Simulation summary

## Mg2Pd3Sn2 (R3m), (11-20) surface, 4.5 Å film
DFT-r2SCAN results
surface energy: 0.98 J/m2